DFT results

crystal & space group & functional & remark & energy of mixing ΔE_mix (reference states: LiSrAs and LiSrP, both in space group Pnma) [meV atom⁻¹] \\
\hline
As3 Li4 P1 Sr4 & Pm, monoclinic & HSE06 & doubtful: it includes the strain energy of another functional's geometry & 2.076 \\